r²SCAN gives Mg8Ga3Sn2 (Cmmm) an interband ε2 (0.5 eV) of 38, an interband ε2 (0.75 eV) of 14, an interband ε2 (1 eV) of 23, an interband ε2 (1.25 eV) of 33, an interband ε2 (1.5 eV) of 35 and an interband ε2 (2 eV) of 32.